DFT results

* C1 Si1 (space group #44), -0.8% biaxial strain parallel to (100): PBEsol calculated band gap Eg 0.3 eV [expt.: unstrained C1 Si1 (6H, P63mc): band gap = 3.0 eV (298 K)]
* Al1 B2 Ga1 N4 (space group #160): rev-vdW-DF2 calculated band gap Eg 2.8 eV